{"compound": "Zr2Fe3Ge", "space_group": "P63/mmc", "system": "(21-30) surface", "method": "r²SCAN", "specific surface energy [J/m²]": 2.26}
{"compound": "ThAgSn2", "space_group": "P4/mmm, no. 123", "system": "(110) surface", "method": "r²SCAN", "specific surface energy [J/m²]": 0.88}
{"compound": "Hf2AuAl3", "space_group": "R-3m, no. 166", "system": "(0001) surface", "method": "r²SCAN", "specific surface energy [J/m²]": 1.85}
{"compound": "NaMg4P3", "space_group": "R-3m, no. 166", "system": "(0001) surface", "method": "r2SCAN+rVV10", "remark": "may be polar", "specific surface energy [J/m²]": 0.75}
{"compound": "L12 HfRh3", "system": "(111) surface", "method": "r²SCAN", "specific surface energy [J/m²]": 2.32}
{"compound": "Zn2GeSe4", "space_group": "I-42m, no. 121", "system": "(102) surface", "method": "r²SCAN", "specific surface energy [J/m²]": 0.46}
{"compound": "Al4SbP3", "space_group": "P-43m, no. 215", "system": "(331) surface", "method": "r²SCAN", "remark": "may be polar", "specific surface energy [J/m²]": 1.06}
{"compound": "YWN2", "space_group": "Pnma", "system": "(110) surface", "method": "r²SCAN", "specific surface energy [J/m²]": 2.19}